K₂TeI₆ (Fm3̄m)
functional: AM05
E_f: -0.97 eV/atom

Mg4IrCuGe2 (P-6m2)
functional: r²SCAN
E_f: -0.30 eV/atom